At the HSE level, a germanium-for-aluminum substitution paired with an oxygen-site vacancy in α-Al2O3 (space group R-3c) (N↑ − N↓ equivalent to 1 μB at q = 0 and 0 μB at q = -1) shows an acceptor level (0/−) above Ev of 5.99 eV and an acceptor level (0/−) below Ec of 2.12 eV.
According to r2SCAN+rVV10+SOC, the Ni-adatom defect on free-standing monolayer GeSe in the puckered phase (remark: the same atoms are lower as another defect; such values missed their lab check) has a donor level (+/0) above Ev of 0.06 eV, a donor level (+/0) below Ec of 1.51 eV, a charge-state transition energy E(+1/0) on the absolute vacuum scale of -4.91 eV, an acceptor level (0/−) above Ev of 1.05 eV, an acceptor level (0/−) below Ec of 0.52 eV and a charge-state transition energy E(0/-1) on the absolute vacuum scale of -3.92 eV.
At the r²SCAN level, interstitial Ti in amorphous Si3N4 (averaged over the lowest-energy site in each cell) (remark: not checked against measurements; a learned potential made the glass; the guest binds to a flaw of the glass in some cells; charge or spin leaves the guest in some cells) shows a triple donor level (3+/2+) above Ev of 0.90 eV and a double donor level (2+/+) above Ev of 1.22 eV.
At the r²SCAN level, a gallium antisite on the arsenic site paired with an oxygen-for-arsenic substitution in zinc-blende GaAs (most favourable atomic arrangement for each defect charge) shows an acceptor level (0/−) above Ev of 0.29 eV, a pressure coefficient of the (0/-1) transition level relative to the valence band maximum of -12 meV/GPa and a pressure coefficient of EC − ε(0/-1) of 122 meV/GPa.
According to DD-RSH-CAM, a potassium-for-boron substitution in Al7BN8 (space group Cm) (alloy with ordered site occupancies) has a transition level (4+/3+) above Ev of 0.78 eV, a transition level (4+/3+) below Ec of 5.12 eV, a transition level (3+/+) above Ev of 0.97 eV, a transition level (3+/+) below Ec of 4.92 eV, a donor level (+/0) above Ev of 1.41 eV and a donor level (+/0) below Ec of 4.49 eV.
According to DD-RSH-CAM, Ge on P's site in InAlP2 (space group P-4m2) (remark: this method missed its lab check) has a donor level (+/0) above Ev of 0.36 eV, a donor level (+/0) below Ec of 2.01 eV, an acceptor level (0/−) above Ev of 0.77 eV and an acceptor level (0/−) below Ec of 1.61 eV.
At the HSE level, Ag on Zn's site in zinc-blende ZnS (space group F-43m) (net spin 1 μB at charge 0 and 0 μB at charge -1) shows an acceptor level (0/−) above Ev of 0.60 eV and an acceptor level (0/−) below Ec of 2.78 eV. Experiment gives ZnS (phase not stated) a defect level above the valence band of 720 meV (for Ag, acceptor).
At the HSE level, a vacancy of Ti in anatase TiO2 (space group I41/amd) (net spin 1 μB at charge -1 and 0 μB at charge -2, in a metastable form at charge -2) (remark: one charge is never the lowest (negative U)) shows a double acceptor level (−/2−) above Ev of 2.34 eV and a double acceptor level (−/2−) below Ec of 1.34 eV.